An O atom (neighbours Zn at 1.91 Å (which has 4 O), Zn at 1.99 Å (4 O), Zn at 2.02 Å (5 O), Zn at 2.03 Å (4 O); 3.3 Å from the defect) at an O vacancy (charge 0; the missing O was bonded to 2 Ga and 1 Zn; nearest metals Ga at 1.3 Å, Ga at 1.5 Å, Zn at 2.6 Å, Zn at 3.1 Å and Zn at 3.1 Å) in gallium zinc oxide (amorphous, 1 Ga per 5 Zn) (broadened by 1 eV, energy scale aligned to the experimental peak of ZnO) was studied in r2SCAN with a full core hole (remark: such values missed their lab check; a learned potential made the glass), where its oxygen K-edge XAS onset (0.25 Mb cross-section threshold) equals 532.33 eV, its centroid energy of the O K-edge absorption spectrum between 528 and 548 eV equals 538.71 eV, its photon energy of the 1st of 2 absorption maxima at the oxygen K edge equals 535.0 eV and its O K-edge NEXAFS peak energy (2nd peak out of 2) equals 545.8 eV. Within r2SCAN + T-matrix and Boltzmann transport, a La_In center in ZnInGaO4 in R3m, #160 (ordered approximant, 1×10²⁶ neutral defects/m³) (remark: this method missed its lab check; the real, disordered material conducts heat much less well) is found to have an avg. phonon-defect scattering rate (ΔIFC only, f = 1.5 THz) of 2.5 ns⁻¹ and an avg. phonon-defect scattering rate (ΔIFC only, f = 2 THz) of 13 ns⁻¹. Within r2SCAN+rVV10, a Fe adatom on Cu(111) (prior to any reaction with the substrate) (remark: this method missed its lab check) is found to have an energy released on adsorbing a free atom from vacuum (positive if exothermic) of 3.02 eV. a theta-Al2O3 (010) slab model (space group C2/m, 12 cation layers, no substrate) (indices in the a, b, c = 11.8, 2.9, 5.6 Å setting, adsorbate-free) was studied in one-shot HSE06 on r2SCAN+rVV10 orbitals and geometries (remark: this method missed its lab check; the k-mesh can miss a band edge), where its ionization energy from the bulk VBM averaged over both surfaces equals 9.34 eV.